Simulation summary

K₃ICl₂ (space group P3̄m1, #164)
functional: r2SCAN+rVV10
me* (DOS): 0.42 mₑ
electron effective density of states (Nc) at 300 K: 6.9e+18 per cm³
energy separation to the next conduction band: 1.41 eV
mh*: 2.4 mₑ
density-of-states mass md* for holes: 5.2 mₑ
VB effective density of states at 300 K: 3e+20 per cm³

KBa₂ReN₄ (space group P2₁, #4)
functional: r2SCAN with spin–orbit coupling
valence-band spin splitting Δv: 11 meV
conduction-band spin splitting: 0.00 meV
k-linear conduction-band spin-splitting coefficient: 0.06 eV Å

CsBa₂Mn₂H₁₁ (space group I4/mmm, #139)
functional: r2SCAN
worst-axis ρ0λ: 246 ×10⁻¹⁶ Ω m²
degree of spin polarization of the current: 100 %

C₁₂H₁₉O₄P (space group P2₁, #4)
functional: r2SCAN with spin–orbit coupling
r2SCAN band gap with spin-orbit coupling: 4.75 eV

Ti₆RhPt₅ (space group C2/m, #12)
functional: r2SCAN
calculated band gap: 0.0 eV

TlP₂IO₈ (space group C2/m, #12)
functional: r2SCAN with spin–orbit coupling
valence-band spin splitting Δv: 0.00 meV
valence-band linear Rashba/Dresselhaus spin-splitting coefficient: 0.00 eV Å
conduction-band spin splitting: 0.00 meV
k-linear conduction-band spin-splitting coefficient: 0.00 eV Å

La₄CoCd (space group F4̄3m, #216)
functional: r2SCAN
DOS at the Fermi level: 0.79 per eV per atom

Sr₂Cu₄BiSb₃ (space group P4̄m2, #115)
functional: r2SCAN
reflectance at a wavelength of 450 nm: 50 %
reflectance at a wavelength of 550 nm: 42 %
reflectance at a wavelength of 633 nm: 34 %
reflectance at a wavelength of 650 nm: 31 %

CaPb₂SnS₄ (space group P2/m, #10)
functional: r2SCAN+rVV10
convex hull distance ΔE_hull: 37 meV atom⁻¹
E_coh: 4.07 eV per atom
density: 5.83 g/cm^3
formation energy per atom including spin-orbit coupling: -0.988 eV per atom

Y3GeSe2 (space group P-3m1)
functional: r2SCAN
volume: 25 Å3/atom

KPdRhF₆ (space group Imma, #74)
functional: r2SCAN
ΔHf: -2.0 eV per atom

Ba₂SnSbAs (space group P2₁/m, #11)
functional: r2SCAN with spin–orbit coupling
valence-band spin splitting Δv: 0.00 meV
valence-band linear Rashba/Dresselhaus spin-splitting coefficient: 0.00 eV Å
conduction-band spin splitting: 0.00 meV
k-linear conduction-band spin-splitting coefficient: 0.00 eV Å